| Compound | Space group | Method | Remark | Result |
|---|---|---|---|---|
| Na₂Cu₃O₄ | #62 | r2SCANh | the magnetic order is undecided | largest atomic moment 0.67 μB; magnetisation 0.11 T; lead of parallel spins over the best other order 3 meV per magnetic atom |
| Mn4IrPd3 | I4mm | r2SCAN meta-GGA | - | largest atomic moment 4.10 μB; magnetisation 0.00 T; size of the spin polarisation at Fermi level 0.00 %; lead of parallel spins over the best other order -186 meV per magnetic atom |
| Ba₂HfNbTe₆ | #123 | r2SCAN meta-GGA | - | largest atomic moment 0.68 μB; magnetisation 0.00 T; size of the spin polarisation at Fermi level 0.00 %; lead of parallel spins over the best other order -25 meV per magnetic atom |
| Li₂YMn₂Zr₂N₆H | #8 | r2SCAN meta-GGA | - | largest atomic moment 3.51 μB; magnetisation 0.00 T; lead of parallel spins over the best other order -309 meV per magnetic atom |
| MnRhZrO₅ | #14 | r2SCAN+U | the magnetic order is undecided | largest atomic moment 3.52 μB; magnetisation 0.53 T; lead of parallel spins over the best other order 0.0 meV per magnetic atom |
| ordered MnGa₀.₅Al₀.₅ | #123 | r2SCAN meta-GGA | - | largest atomic moment 3.30 μB; magnetisation 0.00 T; size of the spin polarisation at Fermi level 0.00 %; lead of parallel spins over the best other order -51 meV per magnetic atom |
| FeGa₂S₅ | #62 | r2SCAN+rVV10 | - | largest atomic moment 3.38 μB; magnetisation 0.00 T; lead of parallel spins over the best other order -35 meV per magnetic atom |
| ZrNb₂Fe₄Ni | #160 | r2SCAN meta-GGA | - | largest atomic moment 2.49 μB; magnetisation 0.00 T; size of the spin polarisation at Fermi level 0.00 %; lead of parallel spins over the best other order -84.9 meV per magnetic atom |
| rutile molybdenum(IV) oxide | #136 | r2SCAN+U | - | largest atomic moment 1.24 μB; magnetisation 0.67 T; size of the spin polarisation at Fermi level 100 %; lead of parallel spins over the best other order 95 meV per magnetic atom |
| Lu2RuO6 | C2/c | HSE06 hybrid DFT | - | largest atomic moment 0.87 μB; magnetisation 0.00 T; lead of parallel spins over the best other order -10 meV per magnetic atom |
| Ce₂Co₃P₂N₂ | #129 | r2SCAN+rVV10 | the magnetic order is undecided | largest atomic moment 2.06 μB; magnetisation 0.30 T; size of the spin polarisation at Fermi level 28 % |
| ZnNiSb₂O₅ | #2 | r2SCAN+U+rVV10 | - | largest atomic moment 1.66 μB; magnetisation 0.00 T |
| MnSnVO₆ | #60 | r2SCAN+U+rVV10 | the magnetic order is undecided | largest atomic moment 3.95 μB; magnetisation 0.49 T; size of the spin polarisation at Fermi level 100 %; lead of parallel spins over the best other order 1 meV per magnetic atom |
| Ti₄MoNi₃ | #65 | r2SCAN meta-GGA | the magnetic order is undecided | largest atomic moment 0.43 μB; magnetisation 0.00 T; size of the spin polarisation at Fermi level 0.00 %; lead of parallel spins over the best other order -0.4 meV per magnetic atom |
| Sr₅O₃ | #63 | r2SCAN meta-GGA | - | largest atomic moment 0.05 μB; magnetisation 0.00 T |
| FeTa3N6 | R-3 | r2SCAN+rVV10 | the magnetic order is undecided | largest atomic moment 3.73 μB; magnetisation 0.32 T; size of the spin polarisation at Fermi level 100 %; lead of parallel spins over the best other order 1 meV per magnetic atom |